First-principles data

Crystal; System; Functional; Result
[WOF4(OH)]⁻ dissolved in water; singlet with an octahedral ligand arrangement; B3LYP-D4/C-PCM with 12 explicit outer waters; "av. W–F bond distance 1.954 Å; W–oxo bond length (avg.) 1.717 Å; d_avg(W–OH) 1.873 Å; number of hydrogen bonds accepted from the solute by outer-shell water molecules 1; number of solute–outer water hydrogen bonds with the solute as acceptor 4"
[WOF6]²⁻(aq); pent. bipyramidal, mult. = 1; B3LYP-D4/C-PCM with 12 explicit outer waters; "av. W–F bond distance 1.988 Å; W–oxo bond length (avg.) 1.711 Å; number of hydrogen bonds accepted from the solute by outer-shell water molecules 0.00; number of solute–outer water hydrogen bonds with the solute as acceptor 8"